Calculated properties

## Sc5CO5 (C2/m, No. 12), (100) face, 9.4 Å thick film
HSEsol results
calculated VBM–CBM gap: 0.00 eV

## TaRuRh2 (Cmcm, No. 63)
HSE06 results
calculated VBM–CBM gap: 0.00 eV